Calculated properties

## Ta₂O₅ glass, one H2 molecule, at one cell's bottleneck, in a ring of 5 Ta and 5 O atoms, centred 1.69 Å from the nearest atom of the undisturbed glass, closest contact H to O 1.92 Å
r2SCAN+rVV10 results
remark: not checked against measurements; a learned potential made the glass
permeation barrier (highest point on the lowest-barrier path through the glass, relative to the free gas): 1.49 eV
overall diffusion barrier along the optimal minimum-energy path (MEP) through the glass, referenced to the lowest-energy site: 1.45 eV
ZPVE contribution to the permeation energy barrier: 0.19 eV

## Ru(0001)-p(2×2)-O (θ = 1/4, hcp sites), reacted SiH3(NiPr2) (split into C6H14NSi (on O and Ru) and 3 × H (on Ru)), coverage 0.99 per nm²
r2SCAN on r2SCAN+rVV10 geometries results
remark: other products may be lower
work function with the adsorbate present: 4.47 eV